First-principles data

Calculations on tetragonal CoAl₃ (No. 123) with HISS (remark: without LO-TO splitting) yield a maximum zone-center phonon frequency (no LO-TO splitting) of 357 cm-1.